First-principles data

| Compound | Symmetry | Functional | Result |
|---|---|---|---|
| ZnMn | Pm-3m | PBEsol | magnetic moment 1.4 μB/atom |
| Al2PAs | R3m | PBEsol | elastic stiffness constant C13 42.18 GPa; elastic stiffness constant C33 153.4 GPa; elastic stiffness constant C44 37.42 GPa |